Computed values

DD-r2SCANH predicts that chalcopyrite silver gallium sulfide (+1.5% [001] uniaxial strain, lateral dimensions fixed) has a theoretical band gap of 2.57 eV. In experiments on unstrained AgGaS2 (chalcopyrite, I-42d), the band gap is 2.6 eV (direct, approximate).
DD-RSH-CAM predicts that AgGdO2 in R-3m has a net magnetic moment of 1.75 μB/atom.
HISS+SOC gives CoKSe2 in R3m a theoretical band gap of 1.59 eV.
HSEsol gives Ag2RuSc3 in P4/mmm (under uniaxial strain of -1% in the [001] direction) a volume of 18.2 Å³/atom.
PET-MAD-S 1.6 (machine-learned potential) predicts that Ag2ZnGeTe4 in I-42m has a volume of 30.7 Å³/atom.
DFT-r2SCAN gives Sr4Ta2O9 in P63/m a volume of 15.7 Å³/atom.
DFT-r2SCAN predicts that BeZn5Se6 in P3m1 (remark: without LO-TO splitting) has a highest zone-center phonon frequency of 517 cm-1.
DFT-HSE06 predicts that Ru2MnV in P4/mmm has a density of states within about 0.2 eV of the Fermi level of 0.328 states/eV per atom, a spin polarisation near the Fermi level of 61.57 % and a largest spin moment on one atom of 3.997 μB.
PET-OMAD-S (machine-learned potential) predicts that palladium diselenide in Pa-3 (pressurized to 8 GPa) has a lowest optical phonon at the zone centre (negative if imaginary) of 51.31 cm⁻¹.
AM05 gives Cr2MoNbC2 in P4mm a density of states within about 0.4 eV of the Fermi level of 0.665 states/eV per atom.
rVV10 gives Ga3InTe2Se2 in R3m (biaxial ε∥ = -0.5%, (0001) plane) a volume of 29.5 Å³/atom.
r2SCAN+rVV10 predicts that Ga2InNaS4 in I4/m has a formation energy of -0.85 eV/atom.
DFT-PBEsol predicts that Cd2ZnLa3 in P4/mmm (keeping the La3ZnIn2 lattice) has a density of states within about 0.2 eV of the Fermi level of 1.074 states/eV per atom, a Drude plasma energy (mean over directions) of 3.658 eV, a Drude plasma energy (in the basal plane) of 3.683 eV, a Drude plasma energy (along c) of 3.609 eV, a resistivity times mean free path, ρλ (mean over directions) of 15.70 10⁻¹⁶ Ω m² and a resistivity times mean free path, ρλ (in the basal plane) of 14.93 10⁻¹⁶ Ω m².
DFT-r2SCAN gives Bi2Ba2O2S3 in C2/m a volume of 25.0 Å³/atom.
DFT-HSE06 predicts that PbSnCd2Ge2P2As2 in P1 (biaxial ε∥ = +0.8%, (100) plane) has an energy relative to the unstrained cell of 0.969 meV/atom and a mean in-plane stress, positive in tension of 0.768 GPa.
MS-PBEl predicts that Cs2GeP2 in Ibam has a volume of 36.6 Å³/atom.